DFT results

LDA gives Fe replacing Cu (FeCu) in Al3Cu2NiZr3 [P31m, trigonal] (1 out of 6) a D(E) averaged from about 0.4 eV below to about 0.4 eV above EF of 0.640 states/eV per atom.
GGA-PBEsol gives Hg2MgSSe2 [Cm, monoclinic] a unit-cell parameter a of 7.334 Å, a lattice parameter b of 4.247 Å, a c-axis lattice parameter of 10.32 Å, a crystallographic density Dx of 6.358 g/cm3, a mean nearest-neighbour distance of 2.574 Å and a Se–neighbour distance averaged over the 4 closest atoms of 2.630 Å.
r²SCAN predicts that As replacing Si (AsSi) (site 2 of 4) in Si4Sn [C2/c, monoclinic] (1 out of 24) (remark: doubtful) has an energy of substitution of 0.17 eV.
GGA-PBEsol gives Y2TaNbN4O2 [Pm] an E_f of -1.99 eV per atom.
r2SCAN+D3(BJ) gives a freestanding sheet of Pt2Se5TeZr [Cm, monoclinic] (thickness 1 layer) a cleavage energy of 0.37 J/m^2.
r²SCAN gives Na replacing K (NaK) in CsKMgPb [Ama2, orthorhombic] (1 out of 8) an energy of substitution of 0.32 eV.
r2SCAN+D3(BJ) gives a neutral In vacancy defect (VIn) (site 2 of 6) in In6S2Se3Te [Cm, monoclinic] (36-atom supercell, referenced to the pure elements) a defect formation energy of 2.75 eV.
rVV10 predicts that vanadium replacing Hf in Hf2S2Se4Ti [P-3m1, trigonal] (1 out of 8) has a D(E) averaged from about 0.4 eV below to about 0.4 eV above EF of 0.366 states/eV per atom, a spin polarization ratio near the Fermi energy of 23.42 %, a net spin magnetic moment per cell of 1.172 Bohr magnetons and a maximum local spin moment of 1.291 Bohr magnetons.
TM gives AlGe3W2 [Amm2, orthorhombic] (remark: doubtful: it includes the strain energy of another functional's geometry) a mixing enthalpy with respect to I4/mmm WGe2 and I4/mmm WAl2 of -74.18 meV per atom.
HSE12s predicts that Ag3Pt2 (10-11) [R-3m, rhombohedral] (film thickness 4.8 Å) has a calculated band gap of 0.00 eV.
PET-OMAD-S (machine-learned potential) predicts that Cl6GeNa2Pb [R3, rhombohedral] has a volume per atom of 27.0 A^3/atom.
PET-OMAD-S (machine-learned potential) gives Ga2In3P4Sb [R3m, rhombohedral] (remark: without LO-TO splitting) a highest Γ-point phonon frequency of 348 cm-1.
HSE predicts that CoNbP (10-10) [P-62m, hexagonal] (film thickness 20.8 Å) has a work function Φ of 3.71 eV.
HSE gives a neutral S vacancy defect (VS) (site 1 of 7) in Bi2Pb3S6 [P-1, triclinic] (supercell size: 44 atoms) a calculated largest energy gap near the Fermi level of 0.796 eV and a calculated energy separation between the highest filled and lowest empty states of 0.131 eV.
HISS gives O substituting for F in SrCaF2 [R-3m] (12.5% O) (remark: doubtful: the average over energy may be far from the value at the Fermi level itself, and can even change the other way) a D(E) averaged from about 0.4 eV below to about 0.4 eV above EF of 0.210 states/eV per atom.
HSEsol gives thallium hexafluorogermanate [Fm-3m, cubic] a calculated band gap of 5.91 eV.